Calculated properties

NbAsSe5 (space group P21/m), sheet, 1 layer; rev-vdW-DF2; electronic density of states near the Fermi level (within about 0.2 eV) 0.388 states/eV per atom